formula	space group	method	result
PbAs2Te4	R-3m	rVV10	elastic constant C33 50.65 GPa; elastic constant C44 34.62 GPa; Poisson's ratio (Hill average) 0.245
Cu3Te2	P-3m1	DFT (PBEsol)	elastic constant C33 146.1 GPa; elastic constant C44 37.23 GPa; Drude plasma energy (mean over directions) 4.737 eV; Drude plasma energy (in the basal plane) 5.133 eV; Drude plasma energy (along c) 3.821 eV; resistivity times mean free path, ρλ (mean over directions) 16.48 10⁻¹⁶ Ω m²
HfZrN2	P63/mmc	DFT (PBEsol)	elastic constant C33 504.8 GPa; elastic constant C44 190.6 GPa; Poisson's ratio (Hill average) 0.217; longitudinal speed of sound in a polycrystal 7.010 km/s; transverse speed of sound in a polycrystal 4.216 km/s; elastic Debye temperature 612.9 K
Mg3CuAl3Ge2	P-62m	DFT (PBEsol)	elastic constant C33 140.8 GPa; elastic constant C44 36.88 GPa; Poisson's ratio (Hill average) 0.256; longitudinal speed of sound in a polycrystal 5.821 km/s; transverse speed of sound in a polycrystal 3.332 km/s; elastic Debye temperature 426.5 K
CsBiSTe	R3m	HSE06 hybrid DFT	elastic constant C33 55.84 GPa; elastic constant C44 18.20 GPa; Poisson's ratio (Hill average) 0.275; longitudinal speed of sound in a polycrystal 3.017 km/s; transverse speed of sound in a polycrystal 1.680 km/s; elastic Debye temperature 169.5 K
Bi2CrInO6	R3	DFT (PBEsol)	elastic constant C33 138.9 GPa; elastic constant C44 52.62 GPa; largest spin moment on one atom 2.470 μB; Poisson's ratio (Hill average) 0.328; longitudinal speed of sound in a polycrystal 4.610 km/s; transverse speed of sound in a polycrystal 2.335 km/s
YZrGe	P4/nmm	DFT (PBEsol)	elastic constant C33 184.3 GPa; elastic constant C44 49.12 GPa; Poisson's ratio (Hill average) 0.279; longitudinal speed of sound in a polycrystal 4.893 km/s; transverse speed of sound in a polycrystal 2.709 km/s; elastic Debye temperature 318.8 K
SrPtZn2Si	I4mm	DFT (PBEsol)	elastic constant C33 140.9 GPa; elastic constant C44 39.95 GPa; Drude plasma energy (mean over directions) 4.926 eV; Drude plasma energy (in the basal plane) 4.457 eV; Drude plasma energy (along c) 5.750 eV; resistivity times mean free path, ρλ (mean over directions) 15.94 10⁻¹⁶ Ω m²
BaHfSb2	R-3m	HSE06 hybrid DFT	elastic constant C33 92.73 GPa; elastic constant C44 43.72 GPa; Poisson's ratio (Hill average) 0.265; longitudinal speed of sound in a polycrystal 3.583 km/s; transverse speed of sound in a polycrystal 2.026 km/s; elastic Debye temperature 211.0 K
Ti2SnS5Se	P3m1	rVV10	elastic constant C33 41.23 GPa; elastic constant C44 9.85 GPa; Poisson's ratio (Hill average) 0.256
RuPt4	I4/m	DFT (PBEsol)	elastic constant C33 428.0 GPa; elastic constant C44 147.7 GPa; Poisson's ratio (Hill average) 0.321; longitudinal speed of sound in a polycrystal 4.825 km/s; transverse speed of sound in a polycrystal 2.478 km/s; elastic Debye temperature 337.6 K
CsBiTe2	R-3m	DFT (PBEsol)	elastic constant C33 48.19 GPa; elastic constant C44 18.71 GPa; Poisson's ratio (Hill average) 0.272; longitudinal speed of sound in a polycrystal 2.734 km/s; transverse speed of sound in a polycrystal 1.530 km/s; elastic Debye temperature 148.6 K
Rh4Pt	I4/m	DFT (PBEsol)	elastic constant C33 457.0 GPa; elastic constant C44 194.0 GPa; Poisson's ratio (Hill average) 0.270; longitudinal speed of sound in a polycrystal 5.908 km/s; transverse speed of sound in a polycrystal 3.318 km/s; elastic Debye temperature 458.3 K
SrMgS2O8	P-3m1	DFT (PBEsol)	elastic constant C33 92.49 GPa; elastic constant C44 37.38 GPa; Poisson's ratio (Hill average) 0.280; longitudinal speed of sound in a polycrystal 6.126 km/s; transverse speed of sound in a polycrystal 3.388 km/s; elastic Debye temperature 476.1 K
TaMoN2	P321	DFT (PBEsol)	elastic constant C33 613.8 GPa; elastic constant C44 132.8 GPa; Poisson's ratio (Hill average) 0.351; longitudinal speed of sound in a polycrystal 6.364 km/s; transverse speed of sound in a polycrystal 3.053 km/s; elastic Debye temperature 460.5 K
SrSnSO6	P312	DFT (PBEsol)	elastic constant C33 128.1 GPa; elastic constant C44 42.46 GPa; Poisson's ratio (Hill average) 0.301; longitudinal speed of sound in a polycrystal 6.107 km/s; transverse speed of sound in a polycrystal 3.261 km/s; elastic Debye temperature 463.9 K